(0001)-oriented Cr1 W4 surface (R3̄m, No. 166), 9.0 Å thick film
functional: PW91
remark: doubtful: it includes the strain energy of another functional's geometry
E_surf: 3.63 J m⁻²

wurtzite GaAs (P63mc), (10-10) surface, 10.3 Å film
functional: r2SCAN
E_surf: 0.61 J m⁻²
measured: GaAs (F-43m): surface energy = 0.76 J/m² ((110) face, fracture surface energy)

(0 1 0)-oriented Al3 As3 Ga1 In2 P3 surface (Cm, No. 8), 6.1 Å thick film
functional: WC
remark: doubtful: it includes the strain energy of another functional's geometry
E_surf: 0.86 J m⁻²

(1 0 0)-oriented Al2 Cu1 surface (C2/m, No. 12), 6.7 Å thick film
functional: r2SCAN
remark: doubtful: it includes the strain energy of another functional's geometry
E_surf: 0.97 J m⁻²

(1 1 0)-oriented Ge1 Si1 W1 surface (I4mm, No. 107), 9.3 Å thick film
functional: PET-OMat-S (machine-learned potential)
E_surf: 1.72 J m⁻²

(0 1 0)-oriented Nb2 O5 surface (Pmmn, No. 59), 6.4 Å thick film
functional: PET-OMat-S (machine-learned potential)
E_surf: 0.61 J m⁻²

(1 1 1)-oriented L12 Pd₃Sn surface (Pm3̄m, No. 221), 9.2 Å thick film
functional: r2SCAN
E_surf: 1.28 J m⁻²

(0001)-oriented hcp Cd surface, 7.9 Å thick film
functional: PBEsol
E_surf: 0.39 J m⁻²
measured: Cd (phase not stated): mean surface energy = 0.67 J/m² (573 K)

Hf4N3 (I4/mmm), (100) surface, 9.0 Å film
functional: PBEsol
E_surf: 1.79 J m⁻²

(0 1 0)-oriented Au1 In2 Sb3 surface (Imm2, No. 44), 20.9 Å thick film
functional: r2SCAN+rVV10
E_surf: 0.57 J m⁻²

(1 0 0)-oriented Ba1 O6 Sr1 Zr2 surface (I4̄2m, No. 121), 5.8 Å thick film
functional: PBEsol
E_surf: 1.01 J m⁻²

(0001)-oriented hcp Li surface (P6₃/mmc, No. 194), 10.0 Å thick film
functional: LDA
remark: doubtful: it includes the strain energy of another functional's geometry
E_surf: 0.53 J m⁻²

(112̄0)-oriented CuPt-ordered In₀.₅Ga₀.₅As surface, 10.4 Å thick film
functional: PBE+D3(BJ)
remark: doubtful: it includes the strain energy of another functional's geometry
E_surf: 0.69 J m⁻²

(112̄0)-oriented hexagonal WO₃ surface (P6/mmm, No. 191), 12.3 Å thick film
functional: PBEsol
E_surf: 1.18 J m⁻²

Al3P2As (Pmn21), (100) surface, 5.9 Å film
functional: LDA
E_surf: 1.10 J m⁻²

HgZnSSe (P3m1), (11-20) surface, 4.1 Å film
functional: optB88-vdW
remark: doubtful: it includes the strain energy of another functional's geometry
E_surf: 0.33 J m⁻²

(112̄0)-oriented ordered Na₁.₅Li₁.₅Bi surface (P6̄m2, No. 187), 5.2 Å thick film
functional: PBE
E_surf: 0.27 J m⁻²

(1 1 0)-oriented beta1-NiZn surface, 11.3 Å thick film
functional: PBEsol
E_surf: 1.94 J m⁻²

(1 0 0)-oriented Al2 As3 Ga1 surface (I4̄m2, No. 119), 4.0 Å thick film
functional: PBEsol
E_surf: 0.64 J m⁻²

(0 1 0)-oriented Cu5 Ni1 surface (C2/m, No. 12), 11.3 Å thick film
functional: PBE
remark: doubtful: it includes the strain energy of another functional's geometry
E_surf: 1.57 J m⁻²

(0 1 0)-oriented Ga-I surface, 7.8 Å thick film
functional: r2SCAN
remark: doubtful: it includes the strain energy of another functional's geometry
E_surf: 0.97 J m⁻²
measured: Ga (Cmce): mean surface energy = 0.77 J/m² (293 K)

(1 0 0)-oriented As1 Nb1 P1 Ta1 surface (Imm2, No. 44), 6.7 Å thick film
functional: PBE
remark: doubtful: it includes the strain energy of another functional's geometry
E_surf: 2.34 J m⁻²

TiVCN (P4/mmm), (110) surface, 4.1 Å film
functional: r2SCAN+rVV10
remark: doubtful: it includes the strain energy of another functional's geometry
E_surf: 1.84 J m⁻²

osbornite (TiN), (0 0 1) facet, 14.9 Å thick film
functional: CHGNet 0.3.0 (machine-learned potential)
E_surf: 0.79 J m⁻²